Simulation summary

Q: What does r2SCAN give for Cu$_{2}$CdSnTe$_{2}$S$_{2}$ in C2 (carriers: holes, per-atom: 0.05)?
A: The r2SCAN superconducting transition temperature at a doping of 0.05 holes per atom is 0.0 K, the superconducting critical temperature T$_{c}$ at a hole doping of 0.05 per atom (anisotropic theory, r2SCAN) is 0.0 K, the electron-phonon coupling strength calculated with r2SCAN at a hole concentration of 0.05 per atom is 0.194 and the r2SCAN logarithmically averaged phonon energy ħω_log at a doping of 0.05 holes per atom is 10.5 meV.

Task: estimate the linear response in r2SCAN result for Zr$_{2}$TaC$_{3}$ in C2/m.
Answer: electron-phonon coupling constant 0.49

Task: estimate the r2SCAN result for La$_{4}$Al$_{3}$O$_{10}$ in I4/mmm.
Answer: incompressibility 195 GPa

Q: What does r2SCAN give for Ca$_{2}$SnGeN$_{4}$ in Pmn2$_{1}$?
A: The total magnetic moment per atom is 0.0 Bohr magnetons per atom.

Task: estimate the r2SCAN result for CdZn$_{4}$S$_{5}$ in P3m1.
Answer: r2SCAN phonon thermal conductivity in the a direction at 300 K from Boltzmann transport theory 13.09 W m-1 K-1, lattice thermal conductivity along the b axis at 300 K (BTE, r2SCAN) 13.09 W m-1 K-1, lattice thermal conductivity along [001] at 300 K obtained by solving the BTE with r2SCAN force constants 7.30 W m-1 K-1, MFP below which phonons contribute 50% of κ$_{lat}$ at 300 K (r²SCAN, BTE) 143.5 nm, isotope-pure κ$_{ph}$ at T = 300 K, averaged over directions (BTE, r2SCAN) 11.79 W m-1 K-1 and four-phonon contribution to the total scattering rate of heat-carrying phonons at 300 K (r2SCAN) 20.2 %

Q: What does r2SCAN give for the Li$_{3}$Mg$_{8}$Ag(221) surface in C2/m?
A: The vacuum work function is 3.8 eV.

Task: estimate the linear response in r2SCAN result for Ni$_{3}$Si$_{4}$ in R$\bar{3}$m.
Answer: electron-phonon coupling constant 0.45

Task: estimate the r2SCAN+U result for Ni$_{2}$AuTeO$_{6}$ in P1.
Answer: total magnetic moment per atom 0.0 Bohr magnetons per atom

Task: estimate the r2SCAN, for the best-conducting or the mean polarisation result for Sc$_{2}$HCl$_{2}$ in C2/m.
Answer: photon energy for an interband contribution of 1 to the imaginary permittivity (light polarized along the best-conducting direction or polarization-averaged) 0.85 eV and energy of the lowest-lying plasmon mode for the most conducting or the mean polarization 0.52 eV

Task: estimate the r2SCAN result for Bi$_{3}$MgO$_{6}$ in R$\bar{3}$.
Answer: maximum magnetic moment on an individual atom 0.14 Bohr magnetons, saturation magnetization 0.08 T, abs(P(E$_{F}$)) 91 % and energetic preference for ferromagnetism over the lowest-lying alternative ordering 6 meV per magnetic atom

Q: What does r2SCAN+rVV10 give for Ba$_{3}$Ge$_{2}$N$_{2}$ in P2$_{1}$/m?
A: The mean interband contribution to Im ε between 800 and 2500 nm is 1.2, the spectrally averaged (700–1350 nm) volume-normalised absorption of a small nanosphere in water is 4.0 μm² per μm³ and the spectrally averaged (400–700 nm) volume-normalised absorption of a small nanosphere in water is 11.7 μm² per μm³.

Task: estimate the Ziman's formula (on r2SCAN's electron-phonon coupling, with PBEsol's spin-orbit correction) result for Th5Sc3 in Cmmm (spin-orbit: if heavy).
Answer: (1/ρ)(dρ/dT) of the phonon-limited resistivity at 300 K in r2SCAN with any SOC correction 0.345 % per K